Crystal & Space group & Functional & Mean atomic volume [Å³/atom] \\
\hline
Rb$_2$CdZn$_2$O$_4$ & C2/m, no. 12 & DFT-PBEsol & 15.8 \\